Computed values

With HSE06, we obtain for KInO2 in Pna21 a calculated E$_g$ of 3.36 eV. Calculations on the (100) face of Bi$_2$W$_2$O$_9$ in Cmc2$_1$, #36 with r2SCAN (remark: may be polar) yield a surface formation energy of 2.06 J m-2. Calculations on the (101) face of Mn$_2$FeRh$_4$Sb in I4/mmm, #139 with RPBE yield an O adsorption energy (RPBE) of -0.29 eV. Calculations on Tm$_2$Ni$_{12}$As$_7$ in P$\bar{6}$, #174 with r2SCAN yield a formation energy of -0.55 eV atom⁻¹. Calculations on Na$_3$Bi$_3$Se$_4$S$_2$ in P$\bar{3}$m1, #164 with HSE06 yield a calculated minimum vertical gap between the valence and conduction bands of 1.64 eV. With r2SCAN, we obtain for the (113) face of Ti$_2$AlGeSi$_2$ in Amm2, #38 a surface formation energy of 1.60 J m-2. With RPBE, we obtain for the (0001) face of germanium antimonide in R$\bar{3}$m, #166 (slab: large) a *COOH adsorption energy ΔE from RPBE of -0.18 eV, a *HCOO adsorption energy ΔE from RPBE of -0.59 eV and a ΔE_COOH* − ΔE_HCOO* calculated with RPBE of 0.42 eV. With r2SCAN, we obtain for NaMoN2 in P63/mmc a formation energy of -0.48 eV atom⁻¹. Calculations on CsPt$_{50}$ in I4/m, #87 with r2SCAN (remark: the magnetic order is undecided) yield a maximum atomic magnetic moment μ$_{max}$ of 0.29 μB, a volume magnetization μ$_{0M}$ of 0.18 T, a magnitude of the spin polarization at the Fermi level of 14 % and an energy gain of the FM state over the most stable alternative spin configuration of 1 meV per magnetic atom. With HSE06, we obtain for Mg$_3$WO$_6$ in Ia$\bar{3}$, #206 a calculated minimum vertical gap between the valence and conduction bands of 5.06 eV, a theoretical density of 5.45 g/cc and a decomposition energy ΔE$_d$ (compound minus competing phases) of 41 meV/atom. With r2SCAN+rVV10, we obtain for the (001) face of lanthanum niobate in Pnma, #62 a surface formation energy of 0.78 J m-2. Calculations on Y$_3$Ta$_{12}$NbO$_{36}$ in P1, #1 with r2SCANh yield a calculated E$_g$ of 1.76 eV. Calculations on manganese(II) phosphate in P2$_1$/c, #14 with HSE06 yield a maximum atomic magnetic moment μ$_{max}$ of 4.29 μB, a volume magnetization μ$_{0M}$ of 0.00 T and an energy gain of the FM state over the most stable alternative spin configuration of -19 meV per magnetic atom. Calculations on ordered PbHf$_{0.8}$Zr$_{0.2}$O$_3$ in R3m, #160 with r2SCAN yield a total (electronic + ionic) dielectric constant of 43.7. Calculations on LaNi$_4$Sn$_2$ in I4/mcm, #140 with r2SCAN yield a formation energy of -0.40 eV atom⁻¹. Calculations on CoTiTaO$_6$ in P4$_2$nm, #102 with r2SCAN+U yield a magnetic moment per atom of 0.00 μ_B/atom.